Calculated properties

Q: What does r2SCAN+rVV10 give for the reaction HfCl4 → HfCl3* + Cl* at a full inhibitor layer of butylamine (bound by BuNH2 → C4H10N* + ½ H2; 2.5 per nm²) on bare Ru(0001) (1.57 nm² cell) (remark: the inhibitors move aside, over an unknown barrier)?
A: The reacting Hf-Cl distance at the transition state is 3.42 Å, the reacting Hf-Ru distance at the transition state is 2.95 Å and the reacting Cl-Ru distance at the transition state is 2.45 Å.

Task: estimate the r2SCAN+rVV10 result for the reaction HfCl4 → HfCl3* + Cl* at a full inhibitor layer of trichloro(propyl)silane (bound by Si(nPr)Cl3 → SiC3H7Cl2* + Cl*; 2.0 per nm²), less one molecule per cell, on clean (111) surface of copper (A = 1.48 nm² per cell).
Answer: reacting Hf-Cl distance at the transition state 3.10 Å and reacting Cl-Cu distance at the transition state 2.36 Å